First-principles data

VPd2/ZnTe(001) metal-semiconductor junction by r2SCAN -> specific interface energy γi 0.76 J m-2
Ru on β-Ga2O3(-201) by r2SCAN -> specific interface energy γi 3.01 J m-2
Ta5Si3/GaAs(001) metal-semiconductor junction by r2SCAN -> specific interface energy γi 1.36 J m-2
RuB2/InP(110) metal-semiconductor junction by r2SCAN -> specific interface energy γi 1.03 J m-2
V3Pt on ZnO(10-10) by r2SCAN -> specific interface energy γi 1.21 J m-2
VB/GaN(10-10) metal-semiconductor junction by r2SCAN -> specific interface energy γi 2.18 J m-2
ScSi on Si(111), with segregated Al by r2SCAN -> specific interface energy γi 0.99 J m-2
MoNi4/Ge(001) metal-semiconductor junction by r2SCAN -> specific interface energy γi 0.51 J m-2
CaAu5/SiGe(001) metal-semiconductor junction by r2SCAN -> specific interface energy γi 0.23 J m-2
Y3Si5 on Si(001), with segregated S by r2SCAN -> specific interface energy γi 0.59 J m-2
NbRh/α-Ga2O3(0001) metal-semiconductor junction by r2SCAN -> specific interface energy γi 1.26 J m-2
Sr/AlGaAs2(001) metal-semiconductor junction by r2SCAN -> specific interface energy γi -2.26 J m-2
MoNi3/AlGaN2(0001) metal-semiconductor junction by r2SCAN -> specific interface energy γi 2.07 J m-2
Nb4N5/InGaP2(001) metal-semiconductor junction by r2SCAN -> specific interface energy γi 1.58 J m-2
Er/AlAs(001) metal-semiconductor junction by r2SCAN -> specific interface energy γi -2.81 J m-2
TaNi3/ZnTe(110) metal-semiconductor junction by r2SCAN -> specific interface energy γi 1.30 J m-2
YNi/Si(111) metal-semiconductor junction by r2SCAN -> specific interface energy γi -1.15 J m-2
MgB2 on 6H-SiC(0001) by r2SCAN -> specific interface energy γi 0.98 J m-2
Y2Au/3C-SiC(001) metal-semiconductor junction by r2SCAN -> specific interface energy γi 1.40 J m-2
V3Rh/InGaAs2(001) metal-semiconductor junction by r2SCAN -> specific interface energy γi 1.03 J m-2
RhSi on InP(001) by r2SCAN -> specific interface energy γi 1.23 J m-2
Gd3Si5/Si(111) metal-semiconductor junction, with segregated Ga by r2SCAN -> specific interface energy γi 0.27 J m-2
V2C/GaP(110) metal-semiconductor junction by r2SCAN -> specific interface energy γi 1.43 J m-2
Ta3B4 on InAs(001) by r2SCAN -> specific interface energy γi 1.55 J m-2